According to HSE06 ΔSCF on r2SCAN geometries, an In atom (neighbours O at 2.00, 2.11, 2.17, 2.24 and 2.25 Å; nearest metal Ga at 3.09 Å; 2.81 Å from the defect) at interstitial H (charge +1; as a hydroxyl; nearest metals Zn at 2.4 Å, Ga at 2.5 Å, In at 2.8 Å, In at 2.9 Å and Zn at 2.9 Å) in amorphous InGaZnO4 (remark: not checked against measurements; a learned potential made the glass; includes a lasting rearrangement of the glass; without the cell's charged background, about 0.2 eV higher per unit of positive charge) has an EB(In 3d) − ⟨EB(In 3d, defect-free film)⟩ of 0.23 eV. At the HSE06 ΔSCF on r2SCAN geometries level, a metal with a share of the trapped electrons at an O vacancy holding one H (charge -1; with two electrons trapped on metals) in amorphous In-Ga-O with In:Ga = 2:1 (remark: not checked against measurements; a learned potential made the glass; without the cell's charged background, about 0.2 eV higher per unit of positive charge; some sites may ionize in a larger cell; most sites are probably less stable than at charge +1) shows a mean In 3d core-level binding-energy shift over 5 In sites (relative to the In mean in the defect-free film) of -0.34 eV, an In 3d XPS binding-energy shift from the element's average in the defect-free film (lowest of 5 sites occupied by In) of -0.71 eV and an In 3d core-level binding energy shift relative to the In average in the defect-free film (maximum over 5 sites where the atom is In) of -0.12 eV. According to r2SCAN ΔSCF, an In atom (with a share of the trapped electrons; neighbours O at 2.12, 2.14 and 2.25 Å; nearest metal In at 2.98 Å; 2.99 Å from the defect) at an O vacancy holding one H (charge -1; as H on metal; the missing O was bonded to 1 In, 1 Ga and 1 Zn; nearest metals Ga at 1.8 Å, Zn at 2.1 Å, In at 2.7 Å, In at 3.0 Å and Zn at 3.0 Å) in amorphous In-Ga-Zn-O (In:Ga:Zn = 5:1:6) (remark: not checked against measurements; a learned potential made the glass; it may ionize in a larger cell; metals trap two of the electrons, and in HSE06 such forms are almost never as stable as charge +1; includes a lasting rearrangement of the glass; without the cell's charged background, about 0.2 eV higher per unit of positive charge) has an EB(In 3d) − ⟨EB(In 3d, defect-free film)⟩ of -0.33 eV. According to r2SCAN ΔSCF, an indium–oxygen divacancy (V_In–V_O) in bixbyite In2O3 (charge -1, on the In site with 6 O at 2.13 to 2.23 Å, atom: In with 6 O at 2.07 to 2.28 Å, 3.3 Å from the defect) (remark: such values missed their lab check, which had only other elements) has an In 3d BE shift referenced to the same crystallographic site in the pristine host of -0.81 eV, an In 3d core-level binding energy shift relative to the average over In sites in the perfect crystal of -0.85 eV, an initial-state component of the indium 3d XPS chemical shift, referenced to the same crystallographic site in the defect-free host of -0.82 eV and a screening contribution to the In 3d binding-energy shift with respect to the corresponding site in the pristine crystal of 0.01 eV. At the LAK ΔSCF on r2SCAN geometries level, an In atom (with a share of the trapped electrons; neighbours O at 2.14, 2.14, 2.15 and 2.16 Å; nearest metal In at 3.13 Å; 1.84 Å from the defect) at an O vacancy (charge 0; the missing O was bonded to 3 In; nearest metals In at 1.8 Å, In at 2.3 Å, In at 2.3 Å, In at 3.1 Å and In at 3.6 Å) in amorphous In-Ga-Zn-O (In:Ga:Zn = 10:1:1) (remark: not checked against measurements; a learned potential made the glass; it may ionize in a larger cell) shows an EB(In 3d) − ⟨EB(In 3d, defect-free film)⟩ of -0.78 eV. According to HSE06 ΔSCF on r2SCAN geometries, an In atom (with a share of the trapped electrons; neighbours O at 2.11 and 2.18 Å; nearest metal In at 2.83 Å; 1.76 Å from the defect) at an O vacancy holding one H (charge -1; as H on metal; the missing O was bonded to 2 In and 1 Ga; nearest metals In at 1.8 Å, In at 2.1 Å, Ga at 2.1 Å, In at 3.7 Å and Ga at 3.7 Å) in amorphous In-Ga-O with In:Ga = 1:1 (remark: not checked against measurements; a learned potential made the glass; metals trap two of the electrons, and in HSE06 such forms are almost never as stable as charge +1; without the cell's charged background, about 0.2 eV higher per unit of positive charge) has an EB(In 3d) − ⟨EB(In 3d, defect-free film)⟩ of -0.34 eV. At the LAK ΔSCF on r2SCAN geometries level, an In atom (with a share of the trapped electrons; neighbours O at 2.16, 2.24, 2.24, 2.29 and 2.43 Å; nearest metal Zn at 2.66 Å; 2.57 Å from the defect) at interstitial H (charge -1; as a hydroxyl; nearest metals Zn at 2.5 Å, In at 2.6 Å, Ga at 2.6 Å, Zn at 2.6 Å and Zn at 2.7 Å) in amorphous In-Ga-Zn-O (In:Ga:Zn = 2:1:2) (remark: not checked against measurements; a learned potential made the glass; it may ionize in a larger cell; metals trap two of the electrons, and in HSE06 such forms are almost never as stable as charge +1; without the cell's charged background, about 0.2 eV higher per unit of positive charge) shows an EB(In 3d) − ⟨EB(In 3d, defect-free film)⟩ of -0.69 eV. At the LAK ΔSCF on r2SCAN geometries level, an In atom (neighbours O at 2.12, 2.12, 2.22, 2.23 and 2.41 Å; H at 1.78 Å; nearest metal Ga at 3.33 Å; 1.78 Å from the defect) at an O vacancy holding two H (charge 0; as two H on metals; the missing O was bonded to 3 In; nearest metals In at 2.0 Å, In at 2.2 Å, In at 2.3 Å, Ga at 3.0 Å and Zn at 3.1 Å) in amorphous In-Ga-Zn-O (In:Ga:Zn = 4:2:3) (remark: not checked against measurements; a learned potential made the glass) shows an EB(In 3d) − ⟨EB(In 3d, defect-free film)⟩ of 0.00 eV. According to LAK ΔSCF on r2SCAN geometries, an In atom (neighbours O at 2.07, 2.08, 2.11, 2.20, 2.27 and 2.35 Å; nearest metal In at 3.03 Å; 3.05 Å from the defect) at interstitial H (charge +1; as a hydroxyl; nearest metals In at 2.7 Å, In at 2.8 Å, In at 2.9 Å, In at 2.9 Å and In at 3.0 Å) in amorphous In-Ga-Zn-O (In:Ga:Zn = 2:3:1) (remark: not checked against measurements; a learned potential made the glass; without the cell's charged background, about 0.2 eV higher per unit of positive charge) has an EB(In 3d) − ⟨EB(In 3d, defect-free film)⟩ of 0.09 eV. According to LAK ΔSCF on r2SCAN geometries, an In atom (neighbours O at 2.02, 2.07, 2.08, 2.22 and 2.33 Å; nearest metal Zn at 2.99 Å; 2.72 Å from the defect) at interstitial H (charge +1; as a hydroxyl; nearest metals In at 2.6 Å, In at 2.7 Å, In at 2.7 Å, Zn at 2.9 Å and Ga at 3.0 Å) in amorphous In-Ga-Zn-O (In:Ga:Zn = 3:1:2) (remark: not checked against measurements; a learned potential made the glass; the structure isn't a minimum in HSE06; without the cell's charged background, about 0.2 eV higher per unit of positive charge) has an EB(In 3d) − ⟨EB(In 3d, defect-free film)⟩ of 0.02 eV. According to LAK ΔSCF on r2SCAN geometries, a metal with a share of the trapped electrons at an O vacancy (charge 0) in amorphous In-Zn oxide (In:Zn = 1:2) (remark: not checked against measurements; a learned potential made the glass; some sites may ionize in a larger cell; some sites aren't minima in HSE06; some sites include a lasting rearrangement of the glass) has an average In 3d chemical shift for indium bonded to 5 O (3 sites, relative to the mean indium binding energy in the defect-free film) of -0.51 eV. At the HSE06 ΔSCF on r2SCAN geometries level, an In atom (with a share of the trapped electrons; neighbours O at 2.18, 2.19, 2.23 and 2.34 Å; nearest metal Ga at 2.60 Å; 2.74 Å from the defect) at interstitial H (charge -1; as a hydroxyl; nearest metals Ga at 2.4 Å, Ga at 2.4 Å, Ga at 2.5 Å, In at 2.7 Å and In at 2.9 Å) in amorphous In-Ga-Zn-O (In:Ga:Zn = 1:4:1) (remark: not checked against measurements; a learned potential made the glass; metals trap two of the electrons, and in HSE06 such forms are almost never as stable as charge +1; includes a lasting rearrangement of the glass; without the cell's charged background, about 0.2 eV higher per unit of positive charge) shows an EB(In 3d) − ⟨EB(In 3d, defect-free film)⟩ of -0.08 eV. According to r2SCAN ΔSCF, an In atom (neighbours O at 2.16, 2.20, 2.20, 2.31 and 2.44 Å; H at 1.86 Å; nearest metal In at 3.09 Å; 1.86 Å from the defect) at interstitial H (charge -1; as H on metal; nearest metals In at 1.9 Å, In at 2.2 Å, In at 2.5 Å, In at 2.6 Å and Zn at 3.2 Å) in amorphous In-Ga-Zn-O (In:Ga:Zn = 4:1:1) (remark: not checked against measurements; a learned potential made the glass; usually not the lowest form at this charge; includes a lasting rearrangement of the glass; without the cell's charged background, about 0.2 eV higher per unit of positive charge) has an EB(In 3d) − ⟨EB(In 3d, defect-free film)⟩ of 0.13 eV. At the LAK ΔSCF on r2SCAN geometries level, an In atom (neighbours O at 2.11, 2.12, 2.17, 2.34 and 2.39 Å; H at 1.89 Å; nearest metal Zn at 2.94 Å; 1.89 Å from the defect) at interstitial H (charge -1; as H on metal; nearest metals In at 1.9 Å, In at 2.0 Å, In at 2.2 Å, Zn at 2.9 Å and Ga at 3.2 Å) in amorphous In-Ga-Zn oxide (In:Ga:Zn = 2:2:1) (remark: not checked against measurements; a learned potential made the glass; usually not the lowest form at this charge; without the cell's charged background, about 0.2 eV higher per unit of positive charge) shows an EB(In 3d) − ⟨EB(In 3d, defect-free film)⟩ of -0.12 eV. At the PBEsol ΔSCF on r2SCAN geometries level, antisite As on the In sublattice (As_In) in CuAu-I ordered InGaAs2 (P-4m2) (In and Ga in alternate (001) planes (the real alloy is mostly random), charge +2, atom: In with 4 As at 2.61 to 2.68 Å, 4.2 Å from the defect) (remark: such values missed their lab check, which had only other elements; one k-point can split like atoms by about 0.3 eV) shows an In 3d core-level binding energy shift from the defect-free crystal of 0.43 eV. According to HSE06 ΔSCF on r2SCAN geometries, the metal atom (of those within 4 Å) whose 1s level changes most at interstitial H (charge +1) in amorphous In-Zn-O with In:Zn = 1:1 (remark: not checked against measurements; a learned potential made the glass; without the cell's charged background, about 0.2 eV higher per unit of positive charge; most sites include a lasting rearrangement of the glass) has a mean In 3d core-level binding-energy shift over 8 In sites (relative to the In mean in the defect-free film) of 0.15 eV, an In 3d XPS binding-energy shift from the element's average in the defect-free film (lowest of 8 sites occupied by In) of -0.01 eV, an In 3d core-level binding energy shift relative to the In average in the defect-free film (maximum over 8 sites where the atom is In) of 0.40 eV, an average In 3d chemical shift for indium bonded to 5 O (4 sites, relative to the mean indium binding energy in the defect-free film) of 0.15 eV and an average In 3d chemical shift for indium bonded to 6 O (4 sites, relative to the mean indium binding energy in the defect-free film) of 0.15 eV.